orthorhombic Zr₂ZnN (Cmcm), (1 0 0) slab, 6.5 Å thick / r²SCAN / mean distance to the nearest neighbour 2.272 Å / distance between the film's outermost nuclei 5.127 Å / shortest distance between two atoms 2.078 Å
orthorhombic Ta₅Al₃ (Fmmm), neutral aluminum vacancy (9-fold site), Al-rich environment, 32 atoms per supercell / PET-MAD-S 1.6 (machine-learned potential) / formation energy 2.69 eV